Simulation summary

formula; symmetry; system; method; remark; result
monoclinic IGZO; P2/m; oxygen–zinc divacancy (V_O–V_Zn), Ga and Zn ordered in rows, charge +1, spin 1/2, on the O site with 2 Ga and 2 Zn at a mean 1.99 Å, about C1 symmetry, nucleus: In with 6 O at 2.13 to 2.23 Å, 2.22 Å from the atom with the most spin; r2SCAN on HSE06 geometries; -; "e²Qq/h of ¹¹⁵In 184 MHz; atomic spin population (Voronoi partitioning) -0.006 electrons"
B1 lanthanum bismuthide; -; r2SCAN structure; hybrid DFT (HSE06); "without dispersion, so weakly bound layers or chains may lie too far apart; its Fermi surface is small, so slight doping could change this greatly"; ρλ at constant λ 166 ×10⁻¹⁶ Ω m²